compound & system & method & remark & result \\
\hline
amorphous InGaZnO$_4$ generated with a cooling rate of 270 K/ps & Ga atom (neighbours O at 1.82, 1.86, 1.89 and 1.93 Å; nearest metal Zn at 3.27 Å; 2.43 Å from the defect) at interstitial H (charge +1; as a hydroxyl; nearest metals Ga at 2.4 Å, In at 2.6 Å, In at 2.8 Å, Zn at 2.9 Å and Ga at 3.1 Å) & r2SCAN ΔSCF & not checked against measurements; a learned potential made the glass; without the cell's charged background, about 0.2 eV higher per unit of positive charge & core-level Ga 2p binding-energy shift (relative to its element's mean in the defect-free film) 0.28 eV \\
amorphous Ga2O3 & Ga atom (with a share of the trapped electrons; neighbours O at 1.96, 1.97, 1.98 and 2.17 Å; nearest metal Ga at 2.52 Å; 1.72 Å from the defect) at an O vacancy (charge 0; the missing O was bonded to 3 Ga; nearest metals Ga at 1.3 Å, Ga at 1.7 Å, Ga at 2.4 Å, Ga at 3.3 Å and Ga at 3.7 Å) & r2SCAN ΔSCF & not checked against measurements; a learned potential made the glass & core-level Ga 2p binding-energy shift (relative to its element's mean in the defect-free film) -0.36 eV \\
a-InGaZnO (In:Ga:Zn = 1:4:1) & Ga atom (with a share of the trapped electrons; neighbours O at 1.89, 1.90 and 1.93 Å; nearest metal In at 2.61 Å; 1.55 Å from the defect) at an O vacancy (charge 0; the missing O was bonded to 1 In and 2 Ga; nearest metals In at 1.1 Å, Ga at 1.5 Å, Ga at 3.2 Å, Ga at 3.3 Å and Ga at 3.4 Å) & LAK ΔSCF on r2SCAN geometries & not checked against measurements; a learned potential made the glass; includes a lasting rearrangement of the glass & core-level Ga 2p binding-energy shift (relative to its element's mean in the defect-free film) 0.11 eV \\
a-GaZnO (Ga:Zn = 2:1) & Ga atom (with a share of the trapped electrons; neighbours O at 1.85, 1.87 and 1.98 Å; nearest metal Ga at 2.60 Å; 1.66 Å from the defect) at an O vacancy (charge 0; the missing O was bonded to 2 Ga and 1 Zn; nearest metals Ga at 1.5 Å, Ga at 1.7 Å, Zn at 2.2 Å, Ga at 3.2 Å and Ga at 3.3 Å) & HSE06 ΔSCF on r2SCAN geometries & not checked against measurements; a learned potential made the glass & core-level Ga 2p binding-energy shift (relative to its element's mean in the defect-free film) -0.39 eV \\
a-InGaZnO (In:Ga:Zn = 3:1:2) & Ga atom (neighbours O at 1.83, 1.86, 1.90 and 1.91 Å; nearest metal In at 3.23 Å), defect-free, quenched sample 5 & r2SCAN ΔSCF & not checked against measurements; a learned potential made the glass & core-level Ga 2p binding-energy shift (relative to its element's mean in the defect-free film) -0.07 eV \\
Al$_2$O$_3$ (amorphous) on Ga$_2$O$_3$(-201) (β phase) & Ga atom (bonded to 4 O at 1.77 to 2.08 Å; 5.0 Å from the defect's centre; 0.2 Å into the β-Ga2O3 from the interface) at an O vacancy with added H (charge +3; 4.6 Å into the β-Ga2O3 from the interface) in a stack & r2SCAN ΔSCF on HSE06 geometries & atoms' shifts narrowly missed their lab check; one small model of the interface; the glass has partly ordered; includes a wider rearrangement of the stack; atoms move off their sites; the passivant doesn't stay bonded at the defect & core-level Ga 2p binding-energy shift (relative to the same atom without the defect) 1.23 eV \\
amorphous In-Ga-Zn oxide (In:Ga:Zn = 1:3:6) & Ga atom (neighbours O at 1.85, 1.86 and 1.91 Å; H at 1.54 Å; nearest metal Zn at 3.01 Å; 1.54 Å from the defect) at an O vacancy holding one H (charge -1; as H on metal; the missing O was bonded to 1 In, 1 Ga and 1 Zn; nearest metals Ga at 2.1 Å, Zn at 2.3 Å, Zn at 3.1 Å, In at 3.4 Å and Zn at 3.5 Å) & LAK ΔSCF on r2SCAN geometries & not checked against measurements; a learned potential made the glass; it may ionize in a larger cell; metals trap two of the electrons, and in HSE06 such forms are almost never as stable as charge +1; without the cell's charged background, about 0.2 eV higher per unit of positive charge & core-level Ga 2p binding-energy shift (relative to its element's mean in the defect-free film) -0.04 eV \\
a-InGaZnO (In:Ga:Zn = 1:3:2) & Ga atom (with a share of the trapped electrons; neighbours O at 1.89, 1.90 and 1.96 Å; nearest metal Ga at 2.49 Å; 2.37 Å from the defect) at interstitial H (charge -1; as a hydroxyl; nearest metals Zn at 2.3 Å, Ga at 2.4 Å, Ga at 2.4 Å, In at 2.8 Å and In at 3.2 Å) & LAK ΔSCF on r2SCAN geometries & not checked against measurements; a learned potential made the glass; metals trap two of the electrons, and in HSE06 such forms are almost never as stable as charge +1; includes a lasting rearrangement of the glass; without the cell's charged background, about 0.2 eV higher per unit of positive charge & core-level Ga 2p binding-energy shift (relative to its element's mean in the defect-free film) 0.05 eV \\
a-InGaZnO (In:Ga:Zn = 2:1:1) & Ga atom (neighbours O at 1.85, 1.92, 1.92 and 1.95 Å; H at 1.90 Å; nearest metal In at 2.99 Å; 1.9 Å from the defect) at interstitial H (charge -1; as H on metal; nearest metals Ga at 1.9 Å, In at 2.0 Å, Zn at 2.5 Å, In at 3.0 Å and In at 3.1 Å) & HSE06 ΔSCF on r2SCAN geometries & not checked against measurements; a learned potential made the glass; usually not the lowest form at this charge; without the cell's charged background, about 0.2 eV higher per unit of positive charge & core-level Ga 2p binding-energy shift (relative to its element's mean in the defect-free film) 0.08 eV \\
a-InGaZnO (In:Ga:Zn = 2:1:2) & Ga atom (neighbours O at 1.89, 1.95, 1.96 and 2.00 Å; H at 1.69 Å; nearest metal In at 2.96 Å; 1.69 Å from the defect) at an O vacancy holding two H (charge 0; as two H on metals; the missing O was bonded to 2 In, 1 Ga and 1 Zn; nearest metals Zn at 1.9 Å, In at 2.2 Å, Ga at 2.3 Å, In at 2.6 Å and Zn at 3.1 Å) & r2SCAN ΔSCF & not checked against measurements; a learned potential made the glass; includes a lasting rearrangement of the glass & core-level Ga 2p binding-energy shift (relative to its element's mean in the defect-free film) 0.16 eV \\